hexagonal carborundum (P6<sub>3</sub>mc), 4H polytype, in shear on (10-11) along [-12-10], other stresses relaxed
functional: r²SCAN
Si-C bond length (most elongated bond of this type) under a shear strain of 17.5%: 1.968 angstrom
Si-C bond length (most elongated bond of this type) under a shear strain of 21%: 1.987 angstrom
Si-C bond length (most elongated bond of this type) under a shear strain of 24.5%: 2.007 angstrom
Si-C bond length (most elongated bond of this type) under a shear strain of 28%: 2.025 angstrom
Si-C bond length (most elongated bond of this type) under a shear strain of 31.5%: 2.040 angstrom
Si-C bond length (most elongated bond of this type) under a shear strain of 35%: 2.051 angstrom